bare, unpassivated (10-10) AlN, surface Al atom (bonded to 3 N, and to Xe of the adsorbate; 0.1 Å below the adsorbate-free surface's top heavy atom) beside reacted XeF2 (split into Xe (on Al) and 2 × F (on Al)), surface coverage 1.08 nm⁻² / r2SCAN ΔSCF on r2SCAN+rVV10 geometries (remark: its lab check passed, but had no case like this; its calibration, in a metal, may not carry over; other products may be lower) / core-level Al 2p3/2 binding energy (from the vacuum level of the adsorbate-free surface, calibrated to one measured line): 78.20 eV